DFT results

Calculations on monoclinic La4C5Cl2 (C2/m) (r2SCAN structure, axes b < c < a) with PBEsol + Boltzmann transport with a constant relaxation time (remark: the same calculation in r2SCAN missed its lab check on Hall coefficients for a constant mean free path) yield an ordinary Hall effect (OHE) coefficient averaged over orientations at 295 K (weak field, negative for electrons) of -8.89 ×10⁻¹⁰ m³/C.
With PBEsol + Boltzmann transport with a constant mean free path, we obtain for hexagonal Zr5Sb3As (P6_3/mcm) (r2SCAN structure) (remark: the same calculation in r2SCAN missed its lab check; a component's sign depends on the scattering that is assumed) an ordinary Hall effect (OHE) coefficient in a weak a-axis magnetic field at 295 K (negative for electrons) of -5.95 ×10⁻¹⁰ m³/C, a 295 K low-field ordinary Hall coefficient (B along c, electrons negative, holes positive) of 2.65 ×10⁻¹⁰ m³/C and an ordinary Hall effect (OHE) coefficient averaged over orientations at 295 K (weak field, negative for electrons) of -3.08 ×10⁻¹⁰ m³/C.